DFT results

formula	system	method	remark	result
rock-salt CaO with 8 Zn for Ca in 16 formula units	one quasi-random cell, stress-free, space group P1	r2SCAN+rVV10	not checked against measurements	normalised weight w_O at the valence band edge 0.75; normalised weight w_Zn at the valence band edge 0.24; Zn-projected weight of the conduction band edge 0.45; O-projected weight of the conduction band edge 0.34; Ca-projected weight of the conduction band edge 0.21
perovskite SrZrO3 with 1 Mg_Zr and 2 Nb_Zr substitutions in 8 formula units	lowest in energy of the arrangements tried, relaxed to σ_ij = 0, P-1 space group	r2SCAN+rVV10	not checked against measurements	normalised weight w_O at the valence band edge 0.95; Nb-projected weight of the conduction band edge 0.58; Zr-projected weight of the conduction band edge 0.25; O-projected weight of the conduction band edge 0.13